Ag-Pd-Al compound Ag5PdAl9 (R3, rhombohedral) by HSE -> enthalpy of formation -0.12 eV atom⁻¹
ferroelectric LiNbO3, Se_Nb, 1 in 8 by PET-OMat-S (machine-learned potential) -> substitution energy E_sub 7.58 eV